When the band of the O-H stretch of weakly hydrogen-bonded OH bonded to Si (the lower in wavenumber of 2 such; one mode per cell) at the reacting site after the step O-SiMe3* + MoO2Cl2 → O-MoO2Cl* + SiMe3Cl (earlier: SiMe3(NMe2) binds at O-H and loses NMe2 as HNMe2) on α-cristobalite SiO2(101) with 4.9 single silanols per nm² (1.6 nm² cell) is calculated with DFT-PBEsol (remark: not checked against measurements; the product may have lower forms; rough, from few k-points), the infrared intensity (per cell, summed over both in-plane directions) is 210 km/mol.

We ran DFT-PBEsol on the band of the Si-Si stretch of SiH2 bonded to Cl and Si (mixed with the motion of the slab's own bonds; one mode per cell) at the reacting site after the step SiH2Cl2(g) → SiH2Cl* + Cl* (at two neighbouring top atoms (bare Si and bare Si)) on otherwise H-terminated Si(111) (A$_{cell}$ = 1.2 nm²) (remark: not checked against measurements; the product may have lower forms; less sure, as it couples to atoms that were held; rough, from few k-points) and found that its infrared intensity (per cell, summed over both in-plane directions) is 3.1 km/mol.